| formula | system | method | remark | result |
|---|---|---|---|---|
| amorphous SiO2 with 4.1 OH per nm² | band of the antisymmetric Si-O stretch of O bonded to Mo and Si (one mode per cell) at the reacting site after the step O-H* + (O)2MoCl3* → (O)3MoCl2* + HCl (earlier: MoCl5 binds at O-H and loses Cl as HCl, then the grafted group loses Cl as HCl to another O-H), 1.5 nm² cell | r²SCAN+rVV10 | such values missed their lab check in r2SCAN+rVV10; one small patch, and a learned potential made the glass; the product may have lower forms | harmonic normal-mode frequency 815 1/cm; harmonic wavenumber after deuteration (H → D) 829 1/cm |
| zinc-blende ZnS | defect pair of an interstitial H atom and an Al dopant on a Zn site (Hᵢ–Al_Zn), charge 0, atom: S with 1 Al at 2.32 Å and 3 Zn at 2.34 to 2.37 Å, 2.3 Å from the defect | r²SCAN ΔSCF | such values missed their lab check, which had only other elements | EB(S 2p) − EB(S 2p, perfect crystal) 0.06 eV; initial-state contribution to the S 2p core-level shift relative to the perfect crystal 0.02 eV; final-state relaxation contribution to the S 2p BE shift from the perfect-lattice value 0.04 eV |